Simulation summary

| formula | symmetry | theory | harmonic mean of the directional hole effective masses [m₀] |
|---|---|---|---|
| Ge2H7NS | Cc, No. 9 | r²SCAN+rVV10 | 1.706 |
| PdRuHf2P2 | Ama2, No. 40 | r²SCAN-L | 0.424 |